Computed values

According to PBEsol, Zn3Pb3Se5Te (P3m1) has a ΔEf of -0.39 eV per atom. According to r2SCAN, Ti4AuAsN2 (P-6m2) has a ΔEf of -1.32 eV per atom. At the r2SCAN level, ordered Cd0.25Zn0.75O (Amm2) shows a ΔEf of -1.48 eV per atom. According to PBEsol, BaSrZn2Ge2 (P-3m1) has a ΔEf of -0.53 eV per atom. At the r2SCAN level, Cu3Ag3O2 (P1) shows a ΔEf of -0.17 eV per atom. According to HSE06, Pb2Sn2HgSe5 (Cm) has a ΔEf of -0.44 eV per atom. At the MACE-MPA-0 (machine-learned potential) level, LuScGe2 (Amm2) shows a ΔEf of -0.81 eV per atom. According to HSE06, Cu2SnGaP4 (I-4) (remark: doubtful: it includes the strain energy of another functional's geometry) has a ΔEf of 0.03 eV per atom. According to r2SCAN, W5MoN6 (P-6m2) has a ΔEf of -0.21 eV per atom. According to r²SCAN+rVV10, CsKHgF6 (P3m1) (remark: doubtful: it includes the strain energy of another functional's geometry) has a ΔEf of -1.98 eV per atom. At the mBEEF level, In3AlAs2Bi2 (P3m1) shows a ΔEf of -0.17 eV per atom. According to r2SCAN, Ca2Pt3Cu (R-3m) has a ΔEf of -0.89 eV per atom. At the HSE06 level, InGa4SbP4 (Cm) shows a ΔEf of -0.39 eV per atom. At the r2SCAN level, MgHfGa2 (P4/mmm) shows a ΔEf of -0.37 eV per atom. According to PBEsol, AgCd2TlSe4 (I-42m) has a ΔEf of -0.35 eV per atom. At the PET-OMAD-S (machine-learned potential) level, ScAl3AsS3 (Immm) shows a ΔEf of -0.82 eV per atom.